DFT results

With r2SCAN+rVV10, we obtain for V$_{5}$PtTe$_{12}$ [Cm] a calculated bandgap of 0.00 eV.

Calculations on NiFeYbGe$_{2}$ [I-4m2] with r2SCAN yield a magnetization M of 0.00 μB per atom.

With r2SCAN+rVV10, we obtain for La2ZnSe [Cmcm] a magnetization M of 0.00 μB per atom.

Calculations on NbCo5 [F-43m] with r2SCAN yield an incompressibility of 205 GPa.

Calculations on HfTiCl6 [P-31c] with r2SCAN+U+rVV10 yield an average electron effective mass of 5.80 m0.

Calculations on Mg$_{2}$Sc [Cmcm] with r2SCAN yield a shortest Mg–Mg distance of 3.16 Å and a Sc–Mg nearest-neighbor distance of 3.17 Å.

With r2SCAN+rVV10 shifted to the HSE06 gap, we obtain for BiYRb$_{2}$Se$_{4}$ [P2/m] a static refractive index n(0) of 2.58, a high-frequency dielectric constant ε$_{∞}$ of 6.64, a real part of the complex refractive index at 589 nm of 2.85, a long-wavelength birefringence of 0.215, a birefringence at a wavelength of 589 nm of 0.340 and an absorption threshold for vertical transitions at α = 1 μm⁻¹ of 2.73 eV.

With r2SCAN+SOC, we obtain for HfSnS4 [P2/m] a spin-splitting energy ΔE (VB) of 0.00 meV, a VB spin-splitting coefficient α of 0.00 eV Å, a conduction-band spin splitting Δ$_{c}$ of 0.00 meV and a spin-splitting parameter α of the conduction band of 0.00 eV Å.